Computed values

compound; space group; system; theory; remark; result
wurtzite GaN; P63mc, hexagonal; H interstitial paired with Fe replacing Ga, charge 0, Cs symmetry, atom: the defect's H, with 1 N and 1 Fe as neighbours; r2SCAN; -; "Einstein frequency along the stiffest axis (all other atoms fixed) 3070 1/cm; single-atom vibrational frequency along the axis of intermediate stiffness with all other atoms frozen 851 1/cm; single-atom vibrational frequency in the softest direction with all other atoms frozen 830 1/cm"
diamond cubic Si; -; H interstitial paired with a C substitutional, charge 0, C3v symmetry, atom: the defect's H, with 1 C as neighbours; r2SCAN; -; "Einstein frequency along the stiffest axis (all other atoms fixed) 2450 1/cm; single-atom vibrational frequency along the axis of intermediate stiffness with all other atoms frozen 912 1/cm; single-atom vibrational frequency in the softest direction with all other atoms frozen 910 1/cm"
low quartz (SiO2); -; S replacing O paired with C replacing Si, charge 0, C1 symmetry, atom: the defect's C, with 3 O and 1 S as neighbours; r2SCAN; -; "Einstein frequency along the stiffest axis (all other atoms fixed) 967 1/cm; single-atom vibrational frequency along the axis of intermediate stiffness with all other atoms frozen 896 1/cm; single-atom vibrational frequency in the softest direction with all other atoms frozen 824 1/cm"
sinoite (Si2N2O); -; Si vacancy paired with F replacing O, charge -3, C1 symmetry, atom: the defect's F, with 1 Si as neighbours; PBEsol at r²SCAN's lattice; -; Einstein frequency along the stiffest axis (all other atoms fixed) 710 1/cm
monoclinic HfO2; P21/c; C on O's site next to Zr on Hf's site, charge +3, at a 3-fold site of O, C1 symmetry, atom: the defect's C, with 2 O, 2 Hf and 1 Zr as neighbours; r2SCAN; -; "Einstein frequency along the stiffest axis (all other atoms fixed) 843 1/cm; single-atom vibrational frequency along the axis of intermediate stiffness with all other atoms frozen 779 1/cm; single-atom vibrational frequency in the softest direction with all other atoms frozen 483 1/cm"
alpha-Al2O3; R-3c; interstitial H next to interstitial O, charge -1, C1 symmetry, atom: the defect's H, with 1 O as neighbours; r2SCAN; -; "Einstein frequency along the stiffest axis (all other atoms fixed) 2954 1/cm; single-atom vibrational frequency along the axis of intermediate stiffness with all other atoms frozen 1228 1/cm; single-atom vibrational frequency in the softest direction with all other atoms frozen 920 1/cm"
beta-Ga2O3; C2/m, monoclinic; H interstitial paired with the H interstitial, charge 0, Cs symmetry, atom: the other of the defect's two H, with 1 H as neighbours; r2SCAN; the structure may be metastable in r2SCAN; "Einstein frequency along the stiffest axis (all other atoms fixed) 3159 1/cm; single-atom vibrational frequency along the axis of intermediate stiffness with all other atoms frozen 885 1/cm; single-atom vibrational frequency in the softest direction with all other atoms frozen 758 1/cm"
4H-SiC; -; H interstitial, 4H polytype, charge +1, Cs symmetry, atom: the defect's H, with 1 C as neighbours; r2SCAN; -; "Einstein frequency along the stiffest axis (all other atoms fixed) 2663 1/cm; single-atom vibrational frequency along the axis of intermediate stiffness with all other atoms frozen 846 1/cm; single-atom vibrational frequency in the softest direction with all other atoms frozen 665 1/cm"
m-ZrO2; -; O self-interstitial paired with an O self-interstitial, charge +2, C1 symmetry, atom: the defect's O with the longer distance to its nearest O, with 1 O and 3 Zr as neighbours; r2SCAN; -; "Einstein frequency along the stiffest axis (all other atoms fixed) 661 1/cm; single-atom vibrational frequency along the axis of intermediate stiffness with all other atoms frozen 417 1/cm; single-atom vibrational frequency in the softest direction with all other atoms frozen 241 1/cm"
diamond (C); -; O substitutional paired with a Be substitutional, charge -2, Cs symmetry, atom: the defect's Be, with 1 O and 3 C as neighbours; HSE06 at r²SCAN's lattice; -; Einstein frequency along the stiffest axis (all other atoms fixed) 1009 1/cm
ZnGaInO4; P2/m, monoclinic; O self-interstitial paired with Si replacing Ga, Ga and Zn ordered in rows, charge -1, C1 symmetry, atom: the defect's Si, with 5 O as neighbours; r2SCAN; -; "Einstein frequency along the stiffest axis (all other atoms fixed) 649 1/cm; single-atom vibrational frequency along the axis of intermediate stiffness with all other atoms frozen 563 1/cm; single-atom vibrational frequency in the softest direction with all other atoms frozen 497 1/cm"
beta-Si3N4; -; Si on the N site paired with B replacing Si, charge +1, C1 symmetry, atom: the defect's B, with 3 N and 1 Si as neighbours; RPBE at r²SCAN's lattice; -; Einstein frequency along the stiffest axis (all other atoms fixed) 877 1/cm
diamond-cubic Ge; -; H interstitial paired with an In substitutional, at the measured lattice, charge 0, Cs symmetry, atom: the defect's H, with 1 Ge and 1 In as neighbours; r2SCAN; the cell may be too small; "Einstein frequency along the stiffest axis (all other atoms fixed) 2063 1/cm; single-atom vibrational frequency along the axis of intermediate stiffness with all other atoms frozen 672 1/cm; single-atom vibrational frequency in the softest direction with all other atoms frozen 322 1/cm"